Computed values

compound, system, functional, remark, electric quadrupole coupling constant C_Q of the O-17 nucleus [MHz], asymmetry parameter η of the electric field gradient tensor
a-InGaZnO4 (cooling rate 3 K/ps), "O atom (bonded to 1 In, 2 Ga and 1 Zn; 3.49 Å from the defect) at interstitial H (charge -1; as a hydroxyl; nearest metals Zn at 2.2 Å, In at 2.6 Å, Ga at 2.6 Å, In at 2.7 Å and In at 2.8 Å)", DFT-r2SCAN, "such values missed their lab check; a learned potential made the glass; metals trap two of the electrons, and in HSE06 such forms are almost never as stable as charge +1; includes a lasting rearrangement of the glass; the sign means little, as η is near 1", 3.22, 0.98